At the MACE-MPA-0 (machine-learned potential) level, KLaSb (Imm2) shows a formation enthalpy of -0.53 eV/atom.
At the r2SCAN+D4 level, an ultrathin sheet of Al₂SeS (two layers, turned 180°, Se over S) shows an ionisation energy of 6.14 eV.
According to LDA, an ultrathin sheet of BiSbTe₃ (two layers, parallel, Te over Te) has a computed E_g^dir of 0.742 eV.
At the HSE06@PBE level, Li2AgAuPd2O4 (Pmm2) (1 + 1 superlattice) shows a computed E_gap of 1.36 eV.
According to rVV10, Mg₃Sb₂As₂P₂ (Cmm2) (1 + 1 superlattice) has a near-Fermi-level density of states (DOS, window half-width ≈ 0.4 eV) of 0.254 states/eV per atom.
At the PW91 level, VCo₃ (I4/mmm) shows a magnetic moment of 0.46 Bohr magnetons per atom.
According to PBE, Co2AgPd (P-6m2) (4 + 4 superlattice) has a formation enthalpy of 0.27 eV/atom.
According to PET-OMat-S (machine-learned potential), PtNiSiGe (P21) (2 + 2 superlattice) has an atomic volume of 14.6 Å³/atom.
According to HSE06, ZnMnS₂ (P3m1) has a computed E_gap of 2.22 eV.
According to PBEsol, Ti₄CN (I-4m2) has a near-Fermi-level density of states (DOS, window half-width ≈ 0.4 eV) of 0.587 states/eV per atom.
According to LDA, Pd₄SnPbGe₂ (Pm) (1 + 1 superlattice) has a computed E_gap of 0.00 eV.
At the r2SCAN level, Ta₂NbVC₄ (P-6m2) (1 + 1 superlattice) shows a magnetic moment of 0.35 Bohr magnetons per atom.
At the r2SCAN+D3(BJ) level, In₄Al₂PNSb₄ (P-4m2) (1 + 1 superlattice) (remark: doubtful: it includes the strain energy of another functional's geometry) shows a formation enthalpy of -0.08 eV/atom.
According to PBEsol, calcite-type GaBO₃ has a formation enthalpy of -2.23 eV/atom.
At the LDA level, an ultrathin sheet of NbS₂ (two layers, parallel, S over Nb) shows an electron work function of 6.32 eV.
At the HSEsol level, an ultrathin sheet of InGaTe₂ (two layers, turned 180°, Te over In) (remark: doubtful) shows an electron affinity of 4.05 eV.
At the HSE06@PBE level, an ultrathin sheet of WSe₂ (two layers, turned 180°, Se over Se) shows an ionisation energy of 5.29 eV.
At the LDA level, an ultrathin sheet of InTe (two layers, parallel, Te over In) (remark: doubtful) shows an ionisation energy of 5.18 eV.
At the PBE level, ZrSnHf₂O₈ (Cmmm) (2 + 2 superlattice) shows a hole effective mass (harmonic mean over directions) of 1.956 m_0.
At the PBE level, CuIr (P4/mmm) (1 + 1 superlattice) shows a (ρλ)_avg over directions of 4.545 10⁻¹⁶ Ω m², a bulk resistivity × MFP, basal plane of 4.097 10⁻¹⁶ Ω m², a ρλ along the c-axis of 5.818 10⁻¹⁶ Ω m², a VRH Poisson's ratio of 0.357, a longitudinal sound speed in the polycrystalline material of 4.528 km s⁻¹ and a transverse elastic wave velocity in the polycrystal of 2.136 km s⁻¹.
According to r2SCAN, AgAuCuIn (Pmm2) (1 + 1 superlattice) has an average nearest-neighbor distance around Au (CN = 12) of 2.889 Å.
According to vdW-DF-C09, an ultrathin sheet of WSeTe (two layers, parallel, Te over Se) (remark: doubtful) has an ionisation energy of 5.51 eV.
At the PBEsol level, In2GaAsPSb (Pm) (1 + 1 superlattice) shows a formation enthalpy of -0.12 eV/atom.
According to PBEsol, IrPt (P-6m2) (3 + 3 superlattice) has an atomic volume of 14.6 Å³/atom.
At the PBE level, Ca₂PbSn₅ (Pmmm) shows a near-Fermi-level density of states (DOS, window half-width ≈ 0.4 eV) of 0.427 states/eV per atom.
At the HSE06 level, an ultrathin sheet of InGaSTe shows a computed E_gap of 2.36 eV.
According to PBE+D3(BJ), an ultrathin sheet of Cr₂S₂Se (two layers, parallel, S over a deeper S) has a magnetic moment of 0.89 Bohr magnetons per atom.
At the PBE+D3(BJ) level, an ultrathin sheet of InGaSSe (two layers, turned 180°, Se over S) shows a unit-cell parameter a of 3.799 Å, a mean NN distance of 2.513 Å, a thickness d from the bottommost to the topmost atom of 13.77 Å and a distance between the centres of the two layers of 8.712 Å.
At the PBEsol level, ScGaN2 (P3m1) shows a ρ_calc of 4.633 g/cm^3, a mean NN distance of 1.984 Å, a unit-cell parameter a of 3.359 Å, a length of lattice vector c of 5.235 Å and an average nearest-neighbor distance around Ga (CN = 4) of 1.996 Å.
According to revPBE, body-centered cubic V has a computed E_gap of 0.00 eV. Experiment gives it a band gap of 0 eV (a metal, no gap).
At the PBE level, Fe₂CoRhN (P4/mmm) (1 + 1 superlattice) shows a ρ_calc of 8.489 g/cm^3, a mean NN distance of 2.049 Å, a unit-cell parameter a of 3.836 Å, a length of lattice vector c of 7.645 Å, an average nearest-neighbor distance around Co (CN = 2) of 2.228 Å and an average nearest-neighbor distance around Rh (CN = 2) of 2.352 Å.
According to MACE-MPA-0 (machine-learned potential), Ba₃SrBiSb (Imm2) (1 + 1 superlattice) has a B_0 of 22 GPa.